Calculated properties

Task: estimate the r²SCAN0, of the electrons alone, at long wavelengths result for orthorhombic Rb2HfO3 [#36].
Answer: birefringence 0.008 and refractive index 1.572

Q: What does r²SCAN, of the electrons alone, at long wavelengths give for SrHf(BO3)2 [R-3]?
A: The birefringence is 0.131 and the refractive index is 1.770.

Task: estimate the HSE06, of the electrons alone, at long wavelengths result for rhombohedral Ba2MgB3C3O9N3 [#146].
Answer: birefringence 0.206 and refractive index 1.719

Q: What does r²SCAN, of the electrons alone, at long wavelengths give for monoclinic Ac2Be2O5 [#15]?
A: The birefringence is 0.040 and the refractive index is 2.005.

Task: estimate the r²SCAN, of the electrons alone, at long wavelengths result for cubic Hf7SiO16 [#216].
Answer: birefringence 0.000 and refractive index 2.140

Task: estimate the r²SCAN, of the electrons alone, at long wavelengths result for monoclinic Y3Ta2NbO12 [#15].
Answer: birefringence 0.113 and refractive index 2.086

Q: What does HSE06, of the electrons alone, at long wavelengths give for monoclinic MoB2O6 [#5]?
A: The birefringence is 0.180 and the refractive index is 1.615.

Task: estimate the HSE06, of the electrons alone, at long wavelengths result for tetragonal HfTi2O6 [#136].
Answer: birefringence 0.153 and refractive index 2.303